formula  case  theory  remark  maximum Gibbs energy rise from the reactants or any minimum to a later transition state at 25 °C [kJ/mol]
the aqueous cleavage of the In-O bond of In(OH)2(H2O)-OZn(OH)(H2O)2 (a cluster model of an oxide of In, Ga, Zn or Sn, such as IGZO or ITO) by F⁻  3 further explicit waters, etchant at 1 mol/L, an alternative to the lowest path found, a path on which the metal first binds the new group  ωB97M-V/C-PCM//B3LYP-D4  this method missed its lab check; rough, as a constrained structure stands in for a saddle; the metal has fewer neighbors than in many solids, so may react far more easily than its film; the metal may hold too few waters; ωB97M-V's barriers on metals are below measured ones; forms with a further bridge, which can be much lower, were left out  46.8